First-principles data

rSCAN predicts that rock salt BaTe in Fm-3m, cubic has a formation enthalpy of -2.1 eV per atom. When it is measured, the formation enthalpy is -269.6 kJ/mol, or -1.397 eV/atom. r2SCAN meta-GGA gives BaCaFeNbO<sub>6</sub> in F-43m, cubic a maximum site-projected spin moment of 4.130 μB. HSE06 hybrid DFT predicts that gamma-CuI has a calculated minimum direct band gap of 2.688 eV. Experiment gives it a band gap of 3.0 eV. DFT (PBE) gives Al<sub>3</sub>NAs<sub>2</sub> in P3m1, trigonal an average volume per atom of 19 A^3/atom.